crystal	case	method	remark	C 1s BE (vs. E_vac of the adsorbate-free surface, one-point calibration to experiment) [eV]
low-cristobalite SiO2 (101) facet terminated by single silanols at 4.9/nm²	C atom (in a molecule with no bond to the surface; bonded to 3 H and C; one of 2 alike) of intact adsorbed acetone, θ = 0.61 nm⁻²	HSE06 ΔSCF on r2SCAN+rVV10 geometries	its lab check passed, but had no case like this	291.21